{"compound": "GaAs", "space_group": "F-43m", "system": "90° Shockley partial, Burgers vector 1/6⟨112⟩, line along ⟨110⟩, glide plane (111), core structure: glide set, with the single-period reconstruction, dipole array with cores 20 Å apart", "method": "dielectric-dependent r2SCAN hybrid on r2SCAN geometries", "remark": "the same calculation in r2SCAN missed its lab check; the cell has little or no gap, so it may not be converged; an electronic state is unsure", "relative core energy ΔE_core (vs the r2SCAN ground-state core, mean of As and Ga cores) [eV/Å]": 0.053}
{"compound": "hexagonal InN", "space_group": "P63mc, hexagonal", "system": "mixed-type threading dislocation with Burgers vector a+c, Burgers vector 1/3⟨11-23⟩, line along [0001], glide plane (1-100), core structure: 5/7 ring, dipole array with cores 21 Å apart", "method": "LAK on r2SCAN geometries", "remark": "the same calculation in r2SCAN missed its lab check; the cell has little or no gap, so it may not be converged; the lowest core is split in two, so its energy depends on the cell; the structures' cores lie at unlike spacings", "relative core energy ΔE_core (vs the r2SCAN ground-state core) [eV/Å]": 0.222}
{"compound": "cubic GaP", "space_group": "F-43m, cubic", "system": "90° Shockley partial dislocation, Burgers vector 1/6⟨112⟩, line along ⟨110⟩, glide plane (111), core structure: glide set, with the single-period reconstruction, dipole array with cores 19 Å apart", "method": "HSE06 on r2SCAN geometries", "remark": "the same calculation in r2SCAN missed its lab check; the cell has little or no gap, so it may not be converged", "relative core energy ΔE_core (vs the r2SCAN ground-state core, mean of Ga and P cores) [eV/Å]": 0.054}
{"compound": "C", "space_group": "Fd-3m", "system": "perfect screw dislocation, Burgers vector 1/2⟨110⟩, line along ⟨110⟩, core structure: glide set, reconstructed with a double period, dipole array with cores 12 Å apart", "method": "r2SCAN", "remark": "this method missed its lab check; the lowest structure's cores lie off even spacing, which raises its energy a little", "relative core energy ΔE_core (vs the r2SCAN ground-state core) [eV/Å]": 0.183}
{"compound": "cubic ZnTe", "space_group": "F-43m, cubic", "system": "90° Shockley partial dislocation, Burgers vector 1/6⟨112⟩, line along ⟨110⟩, glide plane (111), core structure: glide set, unreconstructed, dipole array with cores 20 Å apart", "method": "r2SCAN", "remark": "this method missed its lab check; the structures' cores lie at unlike spacings", "relative core energy ΔE_core (vs the r2SCAN ground-state core, mean of Te and Zn cores) [eV/Å]": 0.009}
{"compound": "cubic CdTe", "space_group": "F-43m, cubic", "system": "30° Shockley partial dislocation, Burgers vector 1/6⟨112⟩, line along ⟨110⟩, glide plane (111), core structure: glide set, unreconstructed, dipole array with cores 22 Å apart", "method": "dielectric-dependent r2SCAN hybrid on r2SCAN geometries", "remark": "the same calculation in r2SCAN missed its lab check", "relative core energy ΔE_core (vs the r2SCAN ground-state core, mean of Cd and Te cores) [eV/Å]": 0.002}
{"compound": "cubic BN", "space_group": "F-43m, cubic", "system": "30° Shockley partial dislocation, Burgers vector 1/6⟨112⟩, line along ⟨110⟩, glide plane (111), core structure: shuffle set, without the glide set's core column, dipole array with cores 12 Å apart", "method": "HSE06 on r2SCAN geometries", "remark": "the same calculation in r2SCAN missed its lab check", "relative core energy ΔE_core (vs the r2SCAN ground-state core, mean of B and N cores) [eV/Å]": 0.981}
{"compound": "cubic Si", "space_group": "Fd-3m, cubic", "system": "perfect 0° (screw) dislocation, Burgers vector 1/2⟨110⟩, line along ⟨110⟩, core structure: glide set, reconstructed with a double period, dipole array with cores 19 Å apart", "method": "dielectric-dependent r2SCAN hybrid on r2SCAN geometries", "remark": "the same calculation in r2SCAN missed its lab check; the lowest core is split in two, so its energy depends on the cell", "relative core energy ΔE_core (vs the r2SCAN ground-state core) [eV/Å]": 0.080}
{"compound": "cubic GaSb", "space_group": "F-43m, cubic", "system": "perfect dislocation with an angle of 60° between Burgers vector and line direction, Burgers vector 1/2⟨110⟩, line along ⟨110⟩, glide plane (111), core structure: Ga core: glide set, with a 5/7 ring and a single period; Sb core: glide set, with a 5/7 ring and its core atoms paired along the line, dipole array with cores 21 Å apart", "method": "dielectric-dependent r2SCAN hybrid on r2SCAN geometries", "remark": "the same calculation in r2SCAN missed its lab check", "relative core energy ΔE_core (vs the r2SCAN ground-state core, mean of Ga and Sb cores) [eV/Å]": 0.023}
{"compound": "hexagonal AlN", "space_group": "P63mc, hexagonal", "system": "basal Shockley partial with an angle of 30° between its Burgers vector and line direction, Burgers vector 1/3⟨1-100⟩, line along ⟨11-20⟩, glide plane (0001), core structure: shuffle set, without the glide set's core column, dipole array with cores 14 Å apart", "method": "HSE06 on r2SCAN geometries", "remark": "the same calculation in r2SCAN missed its lab check", "relative core energy ΔE_core (vs the r2SCAN ground-state core, mean of Al and N cores) [eV/Å]": 0.739}
{"compound": "ZnSe", "space_group": "F-43m", "system": "perfect 60° dislocation, Burgers vector 1/2⟨110⟩, line along ⟨110⟩, glide plane (111), core structure: glide set, with a 5/7 ring and a single period, dipole array with cores 20 Å apart", "method": "r2SCAN", "remark": "this method missed its lab check; depends a little on where the elastic correction puts the line; the structures' cores lie at unlike spacings", "relative core energy ΔE_core (vs the r2SCAN ground-state core, mean of Se and Zn cores) [eV/Å]": 0.157}